r2SCAN+rVV10 run on α-cristobalite SiO2(101) with 4.9 single silanols per nm², band of the C-C stretch of CH3 bonded to C (mixed with the symmetric N-C stretch of CH2 bonded to C and N; rock of CH3 bonded to C; the higher in wavenumber of 2 such; 5 modes per cell) at the reacting site after the step O-H* + Hf(NEt2)4 → O-Hf(NEt2)3* + HNEt2, 1.6 nm² cell (remark: not checked against measurements; the product may have lower forms) finished: IR intensity per cell from the dynamic dipole normal to the surface = 230 km/mol
r2SCAN+rVV10 run on β-Si3N4(0001) (NH2: 6.0 nm⁻², NH: 6.0 nm⁻²), band of the scissor of CH2 bonded to C and N (mixed with the antisymmetric deformation of CH3 bonded to C; the higher in wavenumber of 2 such; one mode per cell) at the reacting site before the step N-Hf(NH2)(NEtMe)2* + NH3 → N-Hf(NH2)2(NEtMe)* + HNEtMe (earlier: Hf(NEtMe)4 binds at N-H and loses NEtMe as HNEtMe, then NH3 replaces the grafted group's NEtMe with NH2, releasing HNEtMe), slab model with a cell area of 1.5 nm² (remark: not checked against measurements) finished: IR intensity per cell from the dynamic dipole normal to the surface = 0.4 km/mol